r²SCAN-D4//ωB97X-D3(BJ) gives the gas-phase ion-pair formation e⁻ + Ir(C5Me5)(cod) → Ir(cod)⁺ + C5Me5⁻ + e⁻ (cod: 1,5-cyclooctadiene) (remark: not checked against measurements) a reaction threshold energy from thermochemistry at 0 K of 9.44 eV.

DFT-r2SCAN predicts that the C–Cl complex (C_O–Cl_O) in sapphire (alumina) (charge state +1) has a net Bader charge of one aluminum atom located 1.8 Å from the centre of the defect of 2.46 e, a net Bader charge of one aluminum atom located 2.3 Å from the centre of the defect of 2.48 e, a net Bader charge of one aluminum atom located 2.4 Å from the centre of the defect of 2.47 e, a net Bader charge of one oxygen atom located 2.4 Å from the centre of the defect of -1.65 e, an average partial charge from Bader analysis of 2 oxygen atoms 2.5 Å away from the defect center of -1.67 e and a net Bader charge of one oxygen atom located 2.6 Å from the centre of the defect of -1.67 e.

r²SCAN+rVV10 predicts that Zn0.67Mg0.33O with 2.08% cation-site Ti doping compensated by 2.08% cation-site vacancies in the layered-hexagonal (h-BN-type) phase, layers held planar (fully relaxed, single Zn30Mg16TiO48 SQS) has an effective coordination of Zn atoms of 4.6, a mean bond distance of Zn to its bonded neighbours of 2.032 angstrom, an effective coordination of Mg atoms of 4.8, a mean bond distance of Mg to its bonded neighbours of 2.026 angstrom, an effective coordination of Ti atoms of 4.6 and a mean bond distance of Ti to its bonded neighbours of 1.895 angstrom.

r²SCAN ΔSCF on r²SCAN+rVV10 geometries gives an Al atom (bonded to 2 C, and to 3 Ru of the surface) of intact adsorbed AlHMe2 on adsorbate-free Ru(0001) (θ = 0.99 nm⁻²) (remark: not checked against measurements; at best metastable, as a reacted form is lower) a core-level Al 2p3/2 binding-energy shift (relative to Al bonded to H and 2 C in gaseous AlHMe2, after adding the adsorbate-free surface's work function) of -2.35 eV, an initial-state part of the Al 2p3/2 shift (relative to Al bonded to H and 2 C in gaseous AlHMe2, after adding the adsorbate-free surface's work function) of 1.01 eV and a final-state (screening) part of the Al 2p3/2 shift (relative to Al bonded to H and 2 C in gaseous AlHMe2, after adding the adsorbate-free surface's work function) of -3.36 eV.